crystal & space group & system & method & result \\
\hline
Ga6PAs5 & #5 & +2% [100] uniaxial strain & HSE06 & CBM effective mass 0.07 m_0 \\
ordered Sc0.25In0.25Al0.5N & #65 & under 1.5 GPa pressure & r2SCAN & volume per atom 10.3 Å3/atom \\
GaFeInF6 & #5 & ↑↑↓↓ & HISS & magnetic moment 0.00 Bohr magnetons per atom \\
In2Lu & #191 & - & r2SCAN & heat of formation -0.42 eV atom⁻¹ \\
LaAu6Si2 & P4/mmm & -0.8% biaxial strain in the (001) plane & PBEsol & electronic density of states near the Fermi level (within about 0.2 eV) 0.340 states/eV per atom; strain energy per atom 0.461 meV atom⁻¹; mean in-plane stress (negative in compression) -0.598 GPa \\
KSbTe2 & R3m & on the lattice of RbSbTe2 & PBEsol & calculated lowest direct bandgap 1.199 eV \\
Hf3SSe3Te2 & #8 & - & rev-vdW-DF2 & volume per atom 26.3 Å3/atom \\
CF3I & #64 & - & HSE06+D3(BJ) & calculated Eg 4.72 eV \\
Pt7AuSn & Imm2 & - & r2SCAN & calculated Eg 0.00 eV \\
C7H10O5 & #4 & - & r²SCAN+D3(BJ) & min. O–1NN distance 0.988 Å; maximum first-shell bond length around oxygen 1.474 Å \\
Al2Ga2Lu & #139 & - & r2SCAN & calculated Eg 0.00 eV \\
GaAgSe2 & #156 & - & PBEsol & electronic density of states near the Fermi level (within about 0.2 eV) 0.117 states/eV per atom \\